Calculated properties

According to B2GP-PLYP-D3(BJ)//ωB97X-D3(BJ), gas-phase dissociative attachment (e + GaH3(CO) → CO + GaH3⁻) (remark: not checked against measurements) has a thermodynamic threshold (T = 0 K) of 0.10 eV.
At the r2SCAN-D4//ωB97X-D3(BJ) level, the reaction SnH3(CF3)(g) + e⁻ → SnH2(CF3)⁺(g) + H⁻(g) + e⁻ (remark: not checked against measurements) shows a thermodynamic threshold (T = 0 K) of 10.51 eV.
According to r2SCAN-D4//ωB97X-D3(BJ), the electron-attachment-induced cleavage of vapor-phase SnOBr into neutral SnO and the atomic bromine anion (remark: not checked against measurements) has a thermodynamic threshold (T = 0 K) of -1.73 eV.
According to ωB97M-V//ωB97X-D3(BJ), the gas-phase dissociative ionization e⁻ + TaEtCl4 → TaEtCl3⁺ (rearranged) + Cl + 2 e⁻ (remark: not checked against measurements) has a thermodynamic threshold (T = 0 K) of 10.52 eV.